DFT results

| Crystal | Symmetry | System | Theory | Remark | Density of states at the Fermi energy [states/eV per atom] |
|---|---|---|---|---|---|
| PtNiGe2 | Pmn21 | - | optB88-vdW | - | 0.323 |
| (10-10) hexagonal PtMn3 surface | P6_3/mmc, #194 | film 8.9 angstroms in thickness | r²SCAN | doubtful | 0.728 |